With hybrid DFT (HSE06), we obtain for palladium diphosphide (C2/c, #15) (-2.4% uniaxial strain along [001]) a V/N of 17 Å3/atom. Calculations on ordered Sn₀.₃Si₀.₇ (I4̄m2, #119) (at 1 GPa) with DFT (PBEsol) yield a lowest Γ-point phonon frequency excluding acoustic modes (imaginary reported as negative) of 26.54 cm^-1. Calculations on Ta2TiNb3 (R-3m) with DFT (r2SCAN) yield a DOS within ~0.2 eV of E_F of 1.049 states/eV per atom. Calculations on Fe2Pt3Mn (C2/m) with DFT (r2SCAN) (remark: not the ground state; without LO-TO splitting) yield an ω_max(Γ) of 237 cm^-1. With DFT (r2SCAN), we obtain for C40 chromium disilicide (-3.6% uniaxial strain along [0001]) a ⟨ε_⊥⟩ of 0.859 %. Calculations on KNaTeBr₆ (P312, #149) (+1% uniaxial strain along [11-20]) with DFT-LDA yield a calculated bandgap of 2.4 eV. Calculations on CaLaZnCu (P3m1, #156) with PET-OMat-S (machine-learned potential) (remark: without LO-TO splitting) yield an ω_max(Γ) of 269 cm^-1. With rMS-RPBEl, we obtain for InBP₂ (R3m, #160) (+1.2% uniaxial strain along [1-100]) a calculated minimum direct band gap of 0.484 eV.